Calculated properties

Formula, Space group, System, Theory, Wavenumber of the lowest-lying optical phonon at the Brillouin zone centre (negative if imaginary) [cm^-1]
gamma''-NbNi₃, I4/mmm, uniaxially strained by +2% along [001], PET-OMat-S (machine-learned potential), 162.3
Ba₂AlAsO₆, Fm-3m, -, HSE06, 154.2